Computed values

adsorbed HfCl3 on the silicon-terminated (210) surface of HfSi (indexed with b < c < a) by optB88-vdW//rev-vdW-DF2 (remark: the same calculation in rev-vdW-DF2 missed its lab check on binding energies) → adsorption Gibbs free energy ΔG_ads(T, p) at T = 200 °C and p = 10 Pa, harmonic approximation -2.44 eV, adsorption Gibbs free energy ΔG_ads(T, p) at T = 300 °C and p = 10 Pa, harmonic approximation -2.16 eV, adsorption Gibbs free energy ΔG_ads(T, p) at T = 400 °C and p = 10 Pa, harmonic approximation -1.88 eV
amorphous phase of In-Ga-Zn-O with 3:1:2 cation stoichiometry, hydroxyl's H at an O vacancy holding two H (charge +2) by r2SCAN meta-GGA (remark: such values missed their lab check, which had only other elements; a learned potential made the glass; some sites include a lasting rearrangement of the glass) → mean magnitude of the ²H quadrupolar coupling constant C_Q over 5 sites 0.226 MHz, smallest absolute ²H quadrupole coupling constant C_Q among 5 sites 0.140 MHz, ²H C_Q magnitude (max. of 5 sites) 0.303 MHz, ²H C_Q magnitude std. dev. (1σ, 5 sites) 0.066 MHz
zinc blende Si0.5Ge0.5, vacancy–boron complex (V_Si–B_Si), an ordered alloy, charge 0, spin 1/2, about Cs symmetry, nucleus: Si with 4 Ge at 2.39 to 2.44 Å, 5.91 Å from the atom with the most spin, mean of 2 alike by HSE06 hybrid DFT → net unpaired spin inside the atomic Voronoi polyhedron 0.032 electrons, N_s↑ − N_s↓ in the atom's PAW sphere 0.002 electrons, l = 1 component of the spin population in the atom's PAW sphere 0.013 electrons, N_d↑ − N_d↓ in the atom's PAW sphere 0.001 electrons
elementary step CCHCHCHCCHCH2CO* + * → CCHCHCHCCCH2CO* + H* on Rh(211) by harmonic transition-state theory on rev-vdW-DF2 (remark: this method missed its lab check on barriers) → log10(k_1/s⁻¹), forward step, T = 200 °C 8.6, log10(k_1/s⁻¹), forward step, T = 300 °C 9.5, log10(k_1/s⁻¹), forward step, T = 400 °C 10.1, log10 of the reverse rate coefficient in s⁻¹ per surface site at 300 °C, for unit coverages of the reacting species 7.0